1. Bi4AsTeSe3Br [Cm]: PBE+D3(BJ) Bi4AsTe4Br–Bi4AsSe4Br mixing energy (C2/m endmembers as reference) 3.915 meV/atom
2. Bi4AsTe2Se2Br [Cm]: DFT-LDA (remark: doubtful: it includes the strain energy of another functional's geometry) Bi4AsTe4Br–Bi4AsSe4Br mixing energy (C2/m endmembers as reference) 2.328 meV/atom